At the r2SCAN level, the Si(Ta)^0 defect in TaSiC2 (P6_3mc) (32-atom supercell, elemental reference states) (remark: doubtful: it includes the strain energy of another functional's geometry) shows a defect formation enthalpy ΔH_f of -0.07 eV.

At the r2SCAN level, the Va(Hf)^0 defect in HfTiVN3 (P3m1) (24-atom supercell, elemental reference states) (remark: doubtful) shows a defect formation enthalpy ΔH_f of 1.85 eV.